Q: What does HSE06 give for a (10-11) slab of RhPt intermetallic (space group R-3m, no. 166) (7.0 Å thick film)?
A: The mean density of states in a window of roughly ±0.2 eV centred on EF is 0.981 states/eV per atom.

Task: estimate the vdW-DF3-opt1 result for hafnium niobium telluride (HfNb2Te6) (space group C2/m, no. 12).
Answer: mean density of states in a window of roughly ±0.2 eV centred on EF 0.546 states/eV per atom

Task: estimate the LDA result for selenium incorporated on the sulfur sublattice (site 2 of 6) in ordered HfS1.2Te0.8 (space group P3m1, no. 156) (1 of 18 replaced) (remark: doubtful: it includes the strain energy of another functional's geometry).
Answer: substitution energy 0.60 eV

Q: What does vdW-DF-cx give for WMoRu4Ir2 intermetallic (space group Amm2, no. 38)?
A: The mean density of states in a window of roughly ±0.4 eV centred on EF is 0.727 states/eV per atom.

Q: What does PBEsol give for Fe substituting for Co in Ta2CrCo3 (space group R-3m) (1 in 12)?
A: The mean density of states in a window of roughly ±0.4 eV centred on EF is 1.232 states/eV per atom.

Q: What does BEEF-vdW give for the (11-20) surface of MgCd4Se2Te3 (space group R3m) (4.5 Å film)?
A: The IP is 5.85 eV.

Q: What does r²SCAN give for scandium titanium niobium carbide (ScTi2NbC4) (space group Imma, no. 74)?
A: The heat of formation is -0.90 eV/atom.

Q: What does MS1 give for a neutral Mo vacancy in V5Mo (space group P-3m1) (36-atom cell, V-rich) (remark: doubtful: it includes the strain energy of another functional's geometry)?
A: The formation enthalpy is 2.99 eV.

Q: What does PBEsol give for a (010) slab of GdScO3 (gadolinium scandate) (space group P21/m, no. 11) (7.7 Å thick film)?
A: The IP is 4.76 eV.

Q: What does PET-MAD-S 1.6 (machine-learned potential) give for WVS4 (space group Pmma) (remark: doubtful: it includes the strain energy of another functional's geometry)?
A: The heat of formation is -0.99 eV/atom.

Q: What does rev-vdW-DF2 give for lithium yttrium iodide (LiYI4) (space group P2/m, no. 10)?
A: The cell volume per atom is 37.0 Å³ per atom.

Task: estimate the PBEsol result for a (100) slab of scandium nickel phosphide (ScNi2P2) (space group I4/mmm, no. 139) (5.6 Å thick film).
Answer: surface energy σ 1.77 J m-2

Task: estimate the HISS result for platinum incorporated on the palladium sublattice in PdCu2Sn2 intermetallic (space group P-6m2, no. 187) (1 of 6 replaced).
Answer: mean density of states in a window of roughly ±0.4 eV centred on EF 0.224 states/eV per atom

Task: estimate the r²SCAN+SOC result for a (010) slab of ScZnSn intermetallic (space group Pnma, no. 62) (8.6 Å thick film) (remark: doubtful: it includes the strain energy of another functional's geometry).
Answer: surface energy σ 1.09 J m-2

Q: What does HSE06 give for HfZr2Rh2NiAl3 (space group Amm2, no. 38) (remark: doubtful: it includes the strain energy of another functional's geometry)?
A: The heat of formation is -0.93 eV/atom.

Q: What does r²SCAN give for Nb5Co4Ru2Pt intermetallic (space group Imm2, no. 44)?
A: The average bond length from Co to its 13 closest atoms is 2.803 angstrom.

Q: What does vdW-DF3-opt1 give for the BaRh2GeP (100) surface (space group I4mm, no. 107) (6.0 Å thick film) (remark: doubtful: it includes the strain energy of another functional's geometry)?
A: The surface energy σ is 1.41 J m-2.

Task: estimate the PBEsol result for SrRuSi2 (space group P21/m).
Answer: calculated VBM–CBM gap 0.00 eV

Q: What does rev-vdW-DF2 give for A15 Mo3Pt (space group Pm-3n)?
A: The mean density of states in a window of roughly ±0.4 eV centred on EF is 1.002 states/eV per atom.

Task: estimate the HSE06 result for KBr3 (potassium tribromide) (space group P-1, no. 2).
Answer: calculated minimum direct band gap 2.315 eV

Q: What does LDA give for a (110) slab of BaYAg2 intermetallic (space group P4/mmm, no. 123) (10.6 Å thick film)?
A: The vacuum work function is 2.02 eV.

Task: estimate the HSEsol result for a (111) slab of cesium cerium iodide (Cs2CeI6) (space group Fm-3m, no. 225) (13.6 Å thick film).
Answer: EA 4.52 eV

Q: What does HSEsol give for gamma-TiAl (space group P4/mmm)?
A: The mean density of states in a window of roughly ±0.4 eV centred on EF is 0.586 states/eV per atom.

Task: estimate the PBEsol result for zinc incorporated on the sulfur sublattice in InS (indium monosulfide) (space group Pnnm, no. 58) (1 of 16 replaced).
Answer: substitution energy 2.54 eV